Calculated properties

Si(100)-(2×1), with one H on each dimer atom, etch step Br2(g) → Br (held as an anion, near the surface but with no covalent bond to it) + Br (on a further Si and a further Si), with the surface's Si-Si parted (the first reaction of Br2 near the Si-Si back bond of (*Si)2(*SiH)SiBr), 1.18 nm² cell by HSE06-D3(BJ)//r2SCAN+rVV10 (remark: its k-points omit Γ, so the gap may be too wide) => calculated pre-reaction bandgap of the thin slab with surface states 2.10 eV, vacuum-referenced highest occupied eigenvalue of the slab prior to the step -5.71 eV, vacuum-referenced lowest unoccupied eigenvalue of the slab prior to the step -3.61 eV, calculated electronic band gap of the thin slab in the transition structure, with surface states included 1.75 eV, calculated E<sub>gap</sub> (thin slab, incl. surface states, products adsorbed) 1.70 eV
WN (tungsten mononitride) in Pm-3m, Hf<sub>i</sub> diffusion by PBEsol on r2SCAN geometries (remark: not checked against measurements; a lower path may be missing) => 3D migration barrier 6.39 eV, solution energy at the highest saddle point, relative to bulk Hf 4.76 eV
polar orthorhombic (Pca21) Hf0.5Zr0.5O2 with Ce on 12.5% of the cation sites, (001) film at -2% biaxial strain, one quasi-random Hf14Zr14Ce4O64 cell, uniform polarization reversal with oxygen crossing the cation planes, through Pbcm by HSE06 on r2SCAN+rVV10 geometries (remark: not checked against measurements) => transition-state energy for polarization switching, relative to the initial polar state 156.9 meV per formula unit
gaseous IrCp(NCMe)⁺, doublet, rearranged, cation of: (acetonitrile)(cyclopentadienyl)iridium by ωB97X-D3(BJ) => Hirshfeld atomic charge of Ir 0.31 e, Hirshfeld spin density on Ir 0.66
TiAl (titanium aluminide) in P4/mmm, free-standing (110) slab, 2.95 nm thick,, Miller indices referred to the 4-atom cell, 21-layer slab with symmetric Al termination, T = 300 K, transport along [1-10], atomic-sphere projection by DFT-r2SCAN (remark: magnetic here, unlike the bulk, perhaps spuriously; functionals differ widely on its moments) => layer-resolved ballistic conductance fraction (layer 1 from the top, Al plane) 0.9 %, layer-resolved ballistic conductance fraction (layer 2 from the top, Ti plane) 9.3 %, layer-resolved ballistic conductance fraction (layer 3 from the top, Al plane) 0.5 %, layer-resolved ballistic conductance fraction (layer 4 from the top, Ti plane) 7.1 %, layer-resolved ballistic conductance fraction (layer 5 from the top, Al plane) 0.5 %, layer-resolved ballistic conductance fraction (layer 6 from the top, Ti plane) 9.6 %
β-Si<sub>3</sub>N<sub>4</sub>(0001) with OH and NH coverages of 6.0 and 6.0 nm⁻², one impact of a neutral 50 eV Ar atom, incident along the normal, aimed at a point 0.1 Å from the highest Si atom, on a line that passes 0.96 Å from O 1.2 Å above the top and 1.84 Å from H 1.1 Å above the top, slab at 0 K, at the moment of the greatest force on the projectile by r2SCAN+rVV10 on r2SCAN geometries (remark: not checked against measurements; one trajectory, not a mean) => potential energy V (zero for the slab at rest with the projectile far away) 21.47 eV
NbSi<sub>2</sub> (niobium disilicide) in P6<sub>2</sub>22, Sn diffusion via vacancies, substituting for Si, as a complex with a vacant Si site by DFT-r2SCAN => net Bader charge of the Sn atom in the transition state -0.15 e, local magnetic moment on Sn in the transition state 0 μ_B, V<sub>rel</sub> (saddle point) 10.4 Å^3, closest Sn-Si contact in the saddle-point configuration 2.63 Å, closest Sn-Nb contact in the saddle-point configuration 2.68 Å
a-In-Zn-O (cation ratio In:Zn = 2:1), O atom (bonded to 3 In at 2.13 to 2.17 Å), defect-free, melt-quenched sample 5 by r2SCAN with semicore states (remark: such values missed their lab check; a learned potential made the glass) => ¹⁷O quadrupole coupling C_Q (eQV_zz/h) 4.51 MHz
magnesium zinc selenide (MgZnSe<sub>2</sub>) in P-4m2, Cd substitutional on Mg, ordered alloy by r2SCAN+rVV10 with HSE06 band edges => single stable charge state of the dopant 0.00 e
amorphous Al<sub>2</sub>O<sub>3</sub> bearing F, in a rearranged configuration, one impact of a neutral 35 eV Ar atom, incidence normal to the surface, impact site 0.1 Å from the uppermost Al atom, passing 0.84 Å from F sitting 1.3 Å above the top and 0.10 Å from Al sitting at the top, target at 0 K by r2SCAN+rVV10 on r2SCAN geometries (remark: not checked against measurements; one trajectory, not a mean; a learned potential made the glass) => lasting change in total energy on going from the undisturbed target and free incident particle to the relaxed target plus any departed particles at rest 1.36 eV
interstitial Si inside the layer in free-standing monolayer WSi2N4 by DFT-HSE06 (remark: such values missed their lab check) => (2+/1+) level relative to the valence band maximum -0.44 eV, (2+/1+) level's depth below the conduction band minimum 3.08 eV, charge-state transition energy E(+2/+1) on the absolute vacuum scale -5.93 eV
amorphous InGaZnO<sub>4</sub> generated with a cooling rate of 3 K/ps, Ga atom (bonded to 4 O; 3.81 Å from the defect) at an O vacancy (charge +2; the missing O was bonded to 1 In and 1 Ga; nearest metals In at 2.3 Å, Zn at 2.9 Å, Ga at 3.1 Å, In at 3.2 Å and In at 3.3 Å) by DFT-r2SCAN (remark: such values missed their lab check; a learned potential made the glass; includes a lasting rearrangement of the glass; the sign means little, as η is near 1) => C_Q(⁷¹Ga) 13.5 MHz, η<sub>Q</sub> 0.93
a-In-Ga-O (cation ratio In:Ga = 3:1), O atom (bonded to 3 In; 2.62 Å from the defect) at an O vacancy (charge 0; the missing O was bonded to 2 In and 2 Ga; nearest metals Ga at 1.7 Å, In at 2.3 Å, Ga at 2.4 Å, In at 2.5 Å and Ga at 3.5 Å) by LAK on r2SCAN geometries (remark: such values missed their lab check; a learned potential made the glass; the structure isn't a minimum in HSE06; it may ionize in a larger cell) => ¹⁷O quadrupole coupling C_Q (eQV_zz/h) 4.19 MHz
rutile GeO2 in P42/mnm, Er on Ge's site by DD-RSH-CAM (remark: a charge may not be stable; this method missed its lab check on levels) => spectral width of the emission at T = 300 K (e⁻ capture, initial q = 0) 0.80 eV
NbN (niobium nitride) in P-6m2, Be diffusion via vacancies, N-site species + V_N pair, chemical-potential range cut off by elemental precipitation or spontaneous vacancies, stability against other compounds not imposed by PBEsol on r2SCAN geometries (remark: the same calculation in r2SCAN missed its lab check; diffusion in real samples may be far faster) => activation energy of diffusion with equilibrium vacancies, Nb-rich 4.59 eV, activation energy of diffusion with equilibrium vacancies, N-rich 7.25 eV
ZnO (zinc oxide), defect pair of a S substitutional on O and a vacant Zn site, charge -1, spin 1/2, about Cs symmetry, nucleus: S with 3 Zn at 2.30 to 2.31 Å, part of the defect and with the most spin by PBEsol on HSE06 geometries (remark: this charge is never the stable one; the isotropic part lacks core polarization) => isotropic ³³S hyperfine constant 63.9 MHz, anisotropic ³³S hyperfine parameter b (A∥ = a + 2b) 36.6 MHz
bare (10-10) surface of AlN, ordered monolayer of the phosphonic acid C7H9O3P (R-PO(OH)2 → RPO3H* + H*, R = benzyl, H* on a surface anion) by rev-vdW-DF2 (remark: not checked against measurements; a small difference, which magnifies errors; at one density or more, protons moved, so the layer isn't quite the equation's product) => energy change per molecule added on taking the packing density from 2.59 to 3.24 per nm² (negative if energy is released) -6.5 eV
amorphous phase of In-Ga-Zn-O with 2:1:1 cation stoichiometry, Ga atom (with a share of the trapped electrons; neighbours O at 1.86, 1.88 and 2.03 Å; nearest metal Ga at 2.48 Å; 1.64 Å from the defect) at an O vacancy holding one H (charge -1; as H on metal; the missing O was bonded to 1 In, 2 Ga and 1 Zn; nearest metals Ga at 1.6 Å, Ga at 1.6 Å, Zn at 2.1 Å, In at 2.1 Å and In at 3.7 Å) by HSE06 ΔSCF on r2SCAN geometries (remark: not checked against measurements; a learned potential made the glass; it may ionize in a larger cell; metals trap two of the electrons, and in HSE06 such forms are almost never as stable as charge +1; without the cell's charged background, about 0.2 eV higher per unit of positive charge) => Ga 2p core-level binding energy shift relative to the Ga average in the defect-free film -0.36 eV
reaction Ni(Me-amd)2(g) + 3/5 Si2H6(g) → Ni(s) + 6/5 [CH3][N]1[SiH]2[N]([CH3])[C]12[CH3](g) + 4/5 C2H6(g) + 8/5 CH2NH(g), Me-amd: N,N'-dimethylacetamidinate by rev-vdW-DF2 (remark: this method missed its lab check, putting depositions too far uphill) => reaction energy (electronic) 0.36 eV, Gibbs free energy change at 200 °C for gaseous reactants and products each at 1 bar -1.14 eV, Gibbs free energy change at 300 °C for gaseous reactants and products each at 1 bar -1.46 eV, Gibbs free energy change at 400 °C for gaseous reactants and products each at 1 bar -1.76 eV
bare Co(0001), C atom (in C6H14N; bonded to H, N and 2 C; one of 2 alike) of the adsorbed product of the step SiH3(NiPr2) → SiH3* + NiPr2*, coverage 1.19 per nm² by RPBE ΔSCF on r2SCAN+rVV10 geometries (remark: its lab check passed, but had no case like this; the product may have lower forms) => C 1s core-level binding energy (CLBE, Fermi-level reference, aligned to one measured peak) 285.20 eV
Al<sub>3</sub>Zr (zirconium trialuminide) in I4/mmm, free-standing (001) slab, 1.94 nm thick,, D0₂₃, 13 layers, double-sided Al termination with the cleavage plane 2.14 Å above the next Al/Zr layer, 300 K, conduction along [010] by PBEsol on rescaled r2SCAN geometries (remark: not checked against measurements) => ballistic conductance per unit width 12.6 G₀/nm, ballistic electrical conductance divided by cross-section area 0.504 ×10¹⁵ S/m², ballistic conductance per unit area relative to bulk 1.14, electrical conductivity normalized to the bulk value for the same constant relaxation time 1.03
Re (rhenium) in P6<sub>3</sub>/mmc, N interstitial, lowest-energy site, N coordinated by 6 Re, N from NH<sub>3</sub> with H<sub>2</sub> released by DFT-r2SCAN (remark: this method missed its lab check on heats of solution) => energy of solution ΔE<sub>sol</sub> (ZPE not included) 1.19 eV, ZPE-corrected solution energy 0.78 eV
the reaction CH3CCH* → CH3CC* + H* on Al/Ni-terminated NiAl(110) precovered with 5.3 Al(CH3) per nm², 0.94 nm² cell by harmonic transition-state theory on optB88-vdW//rev-vdW-DF2 (remark: the same calculation in rev-vdW-DF2 missed its lab check on clean surfaces' barriers; the layer rearranges into a higher form than its reference, and a lower one may exist; any barrier to entering the layer is left out) => log₁₀ of the reaction probability per gas-surface collision at 300 °C, without blocking by the layer -3.2
SiH<sub>3</sub>Cl on IrSi(011) (axes b < a < c), Si termination, precovered with 8.9 Cl per nm², surface cell area 1.57 nm² by rev-vdW-DF2 => longest intra-adsorbate Si-H bond length 1.49 Å, intra-adsorbate Si–Cl bond length 2.08 Å
Ta self-diffusion along the Σ3 (111)[1-10] symmetric tilt grain boundary in bcc Ta by DFT-r2SCAN (remark: this method missed its lab check; may depend on the cell's width) => self-interstitial formation energy in Ta 1.14 eV
Ag in Fm-3m, Ni migration by the vacancy mechanism, on Ag's site, paired with a vacancy of Ag by PBEsol on r2SCAN geometries (remark: not checked against measurements) => 3D migration barrier 1.03 eV, highest transition-state energy among the impurity hops, referenced to the ground-state impurity–vacancy complex 1.03 eV, impurity–vacancy binding energy (positive if attractive) 0.03 eV
amorphous Si2N2O with 1.7 NH2, 3.4 OH and 3.4 NH per nm², after adsorbing 6.8 HF per nm², removal of one surface atom as SiF4(g), 1.18 nm² cell by RPBE//r2SCAN+rVV10 (remark: not checked against measurements; a rebuilt layer, which a real surface needn't reach; an upper bound; one patch of a glass that a learned potential made; the starting surface has a lower form) => E<sub>rem</sub>, lowest value among the sites found, any ligands sourced from the surface 1.29 eV
fivefold-coordinated site on GaF<sub>3</sub>(01-12), reaction Ga(CF3COO)* + 2 F* → Ga vacancy + GaF2(CF3COO)(g) at a top Ga atom (originally bonded to 5 F), 2.01 nm² surface cell by HSE06-D3(BJ)//r2SCAN+rVV10 (remark: not checked against measurements) => E<sub>des</sub> of the etch product 4.90 eV
amorphous phase of In-Ga-Zn-O with 2:1:2 cation stoichiometry, O atom (bonded to 1 Ga and 3 Zn at 1.90 to 2.05 Å), defect-free, melt-quenched sample 5 by r2SCAN with semicore states (remark: such values missed their lab check; a learned potential made the glass) => ¹⁷O quadrupole coupling C_Q (eQV_zz/h) 3.04 MHz
amorphous Ga-Zn oxide (Ga:Zn = 2:1), Zn atom (with a share of the trapped electrons; neighbours O at 1.91, 2.00 and 2.35 Å; nearest metal Zn at 2.31 Å; 2.58 Å from the defect) at interstitial H (charge -1; as a hydroxyl; nearest metals Ga at 2.5 Å, Zn at 2.5 Å, Zn at 2.5 Å, Zn at 2.6 Å and Ga at 2.7 Å) by r2SCAN ΔSCF (remark: not checked against measurements; a learned potential made the glass; metals trap two of the electrons; includes a lasting rearrangement of the glass; without the cell's charged background, about 0.2 eV higher per unit of positive charge) => Zn 2p core-level binding energy shift relative to the Zn average in the defect-free film -0.61 eV
reaction Ni(CH3N(CH3)CH2C(CH3)O)(dmap)* → Ni(dmap)* + CH3N(CH3)CH2C(CH3)O* on Ni-terminated δ-Ni2Si(100) (axes b < a < c), dmap: 1-dimethylamino-2-propoxide by harmonic transition-state theory on r2SCAN+rVV10//rev-vdW-DF2 (remark: the same calculation in rev-vdW-DF2 missed its lab check on barriers) => log10(k<sub>1</sub>/s⁻¹), forward step, T = 200 °C 7.9, log10(k<sub>1</sub>/s⁻¹), forward step, T = 300 °C 8.9, log10(k<sub>1</sub>/s⁻¹), forward step, T = 400 °C 9.6, base-10 logarithm of the per-site reverse rate constant in s⁻¹ at 300 °C and unit coverages 4.1
decomposition of MoF<sub>6</sub>* to MoF<sub>5</sub>* + F* over silicon-terminated Mo<sub>3</sub>Si(110) with preadsorbed chlorine (7.4 atoms/nm²), surface cell area 1.35 nm² by harmonic transition-state theory on optB88-vdW//rev-vdW-DF2 (remark: the same calculation in rev-vdW-DF2 missed its lab check on clean surfaces' barriers; the layer rearranges into a higher form than its reference, and a lower one may exist; may be too fast, as any rise to the separated fragments isn't counted) => log10(k<sub>1</sub>/s⁻¹), forward step, T = 200 °C 10.6, log10(k<sub>1</sub>/s⁻¹), forward step, T = 300 °C 11.0, log10(k<sub>1</sub>/s⁻¹), forward step, T = 400 °C 11.2